## CsVOBrCl3 in P1, No. 1, (100) biaxial strain, ε = -1%
r2SCAN results
remark: doubtful
ε(0): 6.3

## ZrV4Hf in F-43m, on the lattice of ZrV4W
r2SCAN results
remark: doubtful: the average over energy may be far from the value at the Fermi level itself, and can even change the other way
density of states within about 0.2 eV of the Fermi energy: 1.759 states/eV per atom

## MgTi2Mo in P4/mmm, No. 123
SevenNet-0 (machine-learned potential) results
remark: doubtful: it relaxed to a cell whose proportions differ from the given one's by over 8%
elastic constant C44: 24.83 GPa
ν_VRH: 0.382
longitudinal sound speed in the polycrystalline material: 4.963 km s⁻¹
polycrystalline transverse sound velocity: 2.171 km s⁻¹
Debye temperature ΘD from the average sound velocity: 278.0 K

## Cd7S5Te2 in R3m, No. 160
HSE06 results
calculated direct gap Eg,dir: 0.662 eV
directionally averaged hole effective mass (harmonic mean): 0.324 m0